Simulation summary

r²SCAN predicts that Hg4ZnSe2Te3 (I-4m2, #119) (+0.5% isotropic strain within the (001) plane) has an E_strained − E_unstrained of 0.202 meV atom⁻¹ and an average in-plane stress (tensile positive) of 0.211 GPa. PBEsol gives 27H-SiC (P3m1) (+0.5% uniaxial strain along [11-20]) an E_strained − E_unstrained of 0.371 meV atom⁻¹ and a σ_uniaxial (tensile > 0) of 2.292 GPa. MACE-MPA-0+D3(BJ) (machine-learned potential) predicts that PbZrMg2O6 (R3, #146) (+1% isotropic strain within the (0001) plane) has an E_strained − E_unstrained of 2.165 meV atom⁻¹ and an average in-plane stress (tensile positive) of 2.869 GPa. GFN1-xTB (tight binding) gives InBi4Se7 (P-3m1) (-2% biaxial strain in the (0001) plane) an E_strained − E_unstrained of 4.216 meV atom⁻¹ and an average in-plane stress (tensile positive) of -1.285 GPa.